Calculations on Ce-doped {Ca11Lu1}[Sc7Mg1](Si12)O48 with ΔSCF with PBEsol yield an emission energy of 2.421 eV.

With VASP (LDA), we obtain for Ce-doped {Lu6Ca4Y2}[Al4Hf4](Al12)O48 an emission energy of 2.619 eV and a vibrational width at 300 K of 229 meV.

Calculations on Ce-doped {Ca6Lu6}[Al5Zr3](Al9Si3)O48 with ΔSCF with PBEsol yield an emission energy of 2.640 eV.

With ΔSCF with PBEsol, we obtain for Ce-doped {Tb7Lu5}[Sc6Mg2](Al10Si2)O48 an emission energy of 2.437 eV.

With ΔSCF with PBEsol, we obtain for Ce-doped {Ca11Y1}[Al4Sc3Mg1](Si9Ge3)O48 an emission energy of 2.497 eV.

Calculations on Ce-doped {Y6Ca4Lu2}[Al4Hf4](Al12)O48 with ΔSCF with PBEsol yield an emission energy of 2.539 eV.